DFT results

[r2SCAN] zinc-blende CdTe (F-43m), interstitial H, charge +1 (remark: such values missed their lab check, which had only other elements): initial-state Te 3d binding-energy shift from the perfect crystal (one atom 1.7 Å from the defect's centre) = 1.02 eV, initial-state Cd 3d binding-energy shift from the perfect crystal (one atom 2.4 Å from the defect's centre) = 0.70 eV, initial-state Cd 3d binding-energy shift from the perfect crystal (mean over 3 atoms 3.7 Å from the defect's centre) = 0.37 eV, initial-state Te 3d binding-energy shift from the perfect crystal (mean over 3 atoms 3.8 Å from the defect's centre) = 0.38 eV, initial-state Te 3d binding-energy shift from the perfect crystal (mean over 6 atoms 4.8 Å from the defect's centre) = 0.28 eV, initial-state Cd 3d binding-energy shift from the perfect crystal (one atom 4.9 Å from the defect's centre) = 0.27 eV